When Mg3BN3 (P6_3/mmc, hexagonal) is calculated with DFT (r2SCAN), the optical dielectric constant is 3.83, the lowest optical phonon frequency is 53 1/cm, the highest zone-centre vibrational frequency including the LO shift is 1848 1/cm and the spectral width with ε′ < 0 between 770 and 1250 cm⁻¹ is 0 1/cm.

We ran DFT (r2SCAN) on Mg4BeSi10O25 (Cc, monoclinic) (remark: without LO-TO splitting) and found that its highest-frequency Γ mode without LO–TO splitting is 1250 1/cm.

When Li2IrC (Immm, orthorhombic) is calculated with DFT (r2SCAN), the formation energy is -0.07 eV/atom.

When Th3Si2 (P4/mbm, tetragonal) is calculated with DFT (PBEsol), the constant-volume pressure rise per kelvin at room temperature from DFT-PBEsol is 2.15 MPa/K and the abs((∂p/∂T)_V) (PBEsol, 300 K) is 2.15 MPa/K.

When KTi2Bi2H (P4/mmm, tetragonal) is calculated with DFT (PBEsol), the magnetic moment per atom is 0.00 μB/atom.

We ran r2SCAN+rVV10 on NaPb2Br5 (C2/c, monoclinic) and found that its mean atomic volume is 29.5 A^3/atom.

We ran DFT (r2SCAN) on Tl2TeO3 (Pmn2_1, orthorhombic) and found that its calculated direct band gap is 2.34 eV.

We ran r2SCAN, from the optical spectrum on ZrTc2 (P63/mmc) and found that its free-carrier plasma frequency ω_p is 3.89 eV.

When RuSiP (P2_1/c, monoclinic) is calculated with DFT (r2SCAN), the mass density is 5.96 g cm⁻³, the signed distance to the hull of all other phases (positive above) is 270 meV per atom, the cohesive energy per atom is 5.14 eV/atom and the density of states at the Fermi level is 0.46 per eV per atom.

We ran r2SCAN+rVV10 on SnICl (Pnma, orthorhombic) (remark: without LO-TO splitting) and found that its highest-frequency Γ mode without LO–TO splitting is 223 1/cm.

We ran DFT (r2SCAN) on NbNi4Ga4 (P6_3/mmc, hexagonal) and found that its elastic shear modulus is 78 GPa and its Young's modulus is 202 GPa.

When Ti2AlB2 (P6_3/mmc, hexagonal) is calculated with DFT (r2SCAN), the formation energy is -0.83 eV/atom.

We ran r2SCAN+rVV10 on CsAgF6 (R-3) and found that its mean atomic volume is 16.6 A^3/atom.

When NaRh2Si2 (I4/mmm, tetragonal) is calculated with DFT (PBEsol), the ρ(300 K) for 8 nm × 8 nm wire is 26.1 μΩ-cm.

We ran r2SCAN's bands fitted to HSE06's (with spin-orbit coupling) on MgSb2I2 (R-3m, rhombohedral) (temperature: 300, bands: hse06, carriers: holes, doping: 19) and found that its energy gap E_g of the band structure used, at the HSE06+SOC level is 1.56 eV.

When KF·2H2O (Pmc2_1, orthorhombic) is calculated with r2SCAN+rVV10, the mean atomic volume is 11.2 A^3/atom.

We ran HSE06 with spin-orbit coupling on PbBiO2Cl (I4mm, tetragonal) and found that its valley splitting energy at the top of the valence band with the HSE06 hybrid functional is 1 meV.

When ordered Hf0.5Ti0.5O2 (Pca2_1, orthorhombic) (temperature: 300) is calculated with Boltzmann equation in r2SCAN, the average κ_L (r2SCAN, 300 K) is 2.6 W/(m K), the minimum principal component of κ_ph(300 K) from the BTE at the r²SCAN level is 1.89 W/(m K), the lattice thermal conductivity anisotropy ratio κ_max/κ_min at room temperature (BTE, r2SCAN) is 1.57, the average frequency-normalised phonon broadening at room temperature at the r2SCAN level is 2.7 % and the fractional contribution of intermode tunnelling to κ_ph at room temperature from the phonon Boltzmann equation in r2SCAN is 25 %.

We ran r2SCAN+rVV10 on LiInGe2Se4 (C2/m, monoclinic) and found that its mass density is 5.47 g cm⁻³, its signed distance to the hull of all other phases (positive above) is 77 meV per atom and its cohesive energy per atom is 3.46 eV/atom.

When CsZnBr3 (R3m) is calculated with DFT (r2SCAN), the magnetic moment per atom is 0.00 μB/atom.

When Au3TlSi (P4/nmm, tetragonal) is calculated with DFT (r2SCAN), the signed distance to the hull of all other phases (positive above) is 40 meV per atom.

When ScSn (I4_1/amd, tetragonal) is calculated with DFT (PBEsol), the intrinsic resistivity at 300 K is 21.4 μΩ-cm.

When Zn(OH)F (Cc, monoclinic) is calculated with DFT (r2SCAN), the optical dielectric constant is 2.23, the min ω_opt(Γ) is 69 1/cm and the highest zone-centre vibrational frequency including the LO shift is 3707 1/cm.

When La2TaON3 (I4mm, tetragonal) is calculated with DFT (PBEsol) (remark: without LO-TO splitting), the highest-frequency Γ mode without LO–TO splitting is 688 1/cm.